DFT results

| compound | case | theory | remark | E_sol per atom at the most stable site, diamond reference [eV] |
|---|---|---|---|---|
| an extra C atom in amorphous W2C | in one cell, at the most stable site, with nearby atoms W 2.03, W 2.07, W 2.09, W 2.12, W 2.18 Å away, without zero-point energy | r²SCAN | not checked against measurements; a learned potential made the glass | -0.35 |
| one additional C atom incorporated in an amorphous Ta50C25N25 matrix | in one cell, at the most stable site, with nearby atoms C 1.46, Ta 2.14, Ta 2.28, Ta 2.39, Ta 2.46, Ta 2.47, Ta 2.68 Å away, without zero-point energy | PBEsol on rescaled r2SCAN geometries | not checked against measurements; a learned potential made the glass | -0.44 |